Computed values

When a free pair of neutral carbon and iodine atoms (different orbitals for different spins, lowest state found) is calculated with scalar-relativistic r²SCAN (remark: the basis may hold a barely bound electron too tightly), the ⟨S²⟩ value at R = 0.15 Å is 0.79.
We ran HSE06 on r²SCAN geometries on an O atom (bonded to 3 In and 1 Zn at 2.03 to 2.31 Å) in amorphous mixed oxide of indium, gallium and zinc in the atomic proportions 4:1:1 (melt-quench model no. 2, without defects) (remark: such values missed their lab check; a learned potential made the glass) and found that its ¹⁷O quadrupolar coupling constant C_Q is 2.87 MHz.
When an O atom (bonded to 2 Ga and 1 Zn; 2.60 Å from the defect) at an O vacancy (charge +2; the missing O was bonded to 2 In and 2 Zn; nearest metals Zn at 2.2 Å, In at 2.4 Å, In at 2.5 Å, Zn at 2.7 Å and Ga at 3.4 Å) in amorphous mixed oxide of indium, gallium and zinc in the atomic proportions 3:1:1 is calculated with LAK on r²SCAN geometries (remark: such values missed their lab check; a learned potential made the glass), the ¹⁷O quadrupolar coupling constant C_Q is 5.35 MHz.
When the etch step (*Si)(*SiH)2SiH + HBr(g) → (*Si)(*SiH)2SiBr + H2(g) (HBr replacing H) on Si(110):H (1 H per top Si) (A_cell = 1.25 nm²) is calculated with rev-vdW-DF2//r²SCAN+rVV10 (remark: r2SCAN+rVV10 missed its lab check on barriers), the E_act (adsorbed reactants → TS) is 1.11 eV, the saddle-point energy relative to the separated-reactant asymptote is 0.97 eV and the reverse barrier height measured from the adsorbed product state is 1.13 eV.
We ran RPBE on r²SCAN geometries on vacancy-assisted ruthenium migration in AlN2Ti [I4_1/amd] (alloy with ordered site occupancy, diffusing atom at a N lattice site, forming a pair with a missing N atom) (remark: not checked against measurements) and found that its solute–vacancy binding energy (positive = attractive) is 1.14 eV.
We ran HSE06 ΔSCF on r²SCAN+rVV10 geometries on an O atom (bonded to H and S; donating an H bond to O) of intact adsorbed MeSO3H on dehydrated amorphous SiO2 surface exposing strained silicon atoms and bearing 1.4 free OH groups per square nanometer (adsorbate coverage of 0.69 per nm²) (remark: its lab check passed, but had no case like this; one small patch, and a learned potential made the glass; the surface is metastable, as it has a lower form; at best metastable, as a reacted form is lower) and found that its O 1s core-level binding energy (CLBE, from the surface's pre-adsorption vacuum level, aligned to one measured peak) is 540.43 eV and its ΔBE(O 1s) vs. the substrate peak is 2.27 eV.
When C2H4 adsorbed on the clean TiN(100) surface (adsorbed without dissociation, 0.86/nm²) is calculated with RPBE (remark: the same calculation in r2SCAN+rVV10 missed its lab check), the binding energy to the surface (negative if bound) is -0.02 eV.
We ran ωB97M-V//ωB97X-D3(BJ) on the gas-phase dissociation PhNO2⁻ → Ph + NO2⁻ (parent molecule: nitrobenzene) (remark: not checked against measurements) and found that its energy of dissociation at 0 K is 1.95 eV.
When SiH2OCH(CH3)2* → CH3CH(CH3)O* + SiH2* on TiSi2(021) (C49, Si-term., a < c < b) is calculated with optB88-vdW//rev-vdW-DF2 (remark: the same calculation in rev-vdW-DF2 missed its lab check), the activation barrier relative to the adsorbed reactant is 0.35 eV.
We ran PBEsol on rescaled r²SCAN geometries on a self-supporting film (orientation (100), thickness 1.16 nm) of iridium [Fm-3m] (6 atomic layers thick, top surface covered by an ordered oxygen overlayer at 6.7 atoms nm⁻², T = 300 K, current ∥ [001]) (remark: not checked against measurements) and found that its conductance per unit width in the ballistic limit (Fermi energy shifted by -0.2 eV) is 20.0 G₀/nm, its conductance per unit width in the ballistic limit (Fermi energy shifted by -0.1 eV) is 19.7 G₀/nm, its conductance per unit width in the ballistic limit (Fermi energy shifted by +0.1 eV) is 20.8 G₀/nm and its conductance per unit width in the ballistic limit (Fermi energy shifted by +0.2 eV) is 20.6 G₀/nm.
We ran PBE0-D3(BJ)//ωB97X-D3(BJ) on the polar dissociation of an isolated FeCl2(CO)2 molecule to FeCl(CO)2⁺ and Cl⁻ by electron impact (remark: not checked against measurements) and found that its thermochemical threshold at 0 K is 7.63 eV.
We ran B2GP-PLYP-D3(BJ)//ωB97X-D3(BJ) on gaseous Sn(OtBu)4 (name: tetrakis(tert-butoxo)tin) (remark: not checked against measurements) and found that its ionization energy without geometry relaxation is 9.50 eV, its adiabatic ionization energy (rearranged cation) is 8.24 eV, its electron affinity (adiabatic) is 0.88 eV and its first VDE of the corresponding monoanion is 2.35 eV.
When a free pair of neutral yttrium and xenon atoms (lowest-energy electronic solution found, classical scattering integral over the repulsive part of the pair potential, Y impact on Xe at rest, energy as E_lab) is calculated with scalar-relativistic r²SCAN (remark: not checked against measurements), the nuclear stopping cross section at 168 eV is 491 eV Å², the nuclear stopping cross section at 503 eV is 881 eV Å², the nuclear stopping cross section at 1677 eV is 1550 eV Å² and the nuclear stopping cross section at 5031 eV is 2470 eV Å².
When gallium arsenide [F-43m] (shear plane (111), shear direction [11-2], remaining stresses zero) is calculated with DFT (PBEsol), the shear force per unit deformed area at 21% shear strain is 4.76 GPa, the shear force per unit deformed area at 24.5% shear strain is 4.97 GPa, the shear force per unit deformed area at 28% shear strain is 5.03 GPa, the shear force per unit deformed area at 31.5% shear strain is 4.99 GPa and the shear force per unit deformed area at 35% shear strain is 4.85 GPa.
We ran LAK ΔSCF on r²SCAN geometries on the metal atom (of those within 4 Å) whose 1s level changes most at interstitial H (charge +1) in a-InGaO (In:Ga = 1:5) (remark: not checked against measurements; a learned potential made the glass; some sites include a lasting rearrangement of the glass) and found that its site-to-site variation (1σ) in the Ga 2p core-level shift across the 7 sites where the atom in question is Ga is 0.30 eV.
When tetragonal (P4mm) KNbO3(001) sandwiched between short-circuited Al(001) electrodes (17 cation planes thick, ending in KO, fcc Al strained to fit the film, abrupt single-domain model) is calculated with r²SCAN+rVV10 (remark: the same calculation in HSE06 missed its lab check; an electrode reconstructed; sensitive to the k-mesh; carriers spilled into the film in r2SCAN+rVV10, so barriers and fields reflect a pinned band edge, not the interface), the electron Schottky barrier height with polarization pointing away from the interface is -0.17 eV, the Φn (P pointing toward the interface) is -0.42 eV, the hole barrier height for polarization directed away from the interface is 2.14 eV and the φBp at the interface where P points from the film into the electrode is 2.39 eV.